| compound | symmetry | case | theory | remark | migration barrier (within the (001) plane) [eV] | upper bound on the migration barrier (in all three dimensions) [eV] | top of the highest hop in which the guest moves (above the lowest guest-vacancy pair) [eV] |
|---|---|---|---|---|---|---|---|
| TaN | P-62m | W migration by the vacancy mechanism, on Ta's site, paired with a vacancy of Ta | optB86b-vdW on r2SCAN geometries | not checked against measurements; a lower path may be missing; activation energies built on it missed their lab check | 4.35 | 5.51 | 4.35 |